[DFT-r2SCAN] NiPt2S4 (space group No. 227): shear modulus of elasticity = 62.4 GPa, modulus of elasticity in tension = 162 GPa, Poisson ratio (ν) = 0.30, density = 8.14 g/cm3, bulk modulus = 133 GPa, Ranganathan–Ostoja-Starzewski anisotropy index = 0.05